DFT (PBEsol) run on GaNbC2 in P63mc, -1.5% biaxial strain in the (11-20) plane finished: strain normal to the (11-20) plane = 1.517 %
PET-OMat-S (machine-learned potential) run on Pt2GeSi in Pmc2_1, no. 26 finished: formation energy = -0.5 eV per atom
DFT (PBEsol) run on scandium aluminum nitride Sc3AlN4 in Pm-3m, no. 221 finished: volume = 11 Å³ per atom
DFT (PBE) run on Hf-Ni-Ga compound HfNi12Ga3 in P4/mmm, no. 123 finished: net magnetic moment = 0.1 μB per atom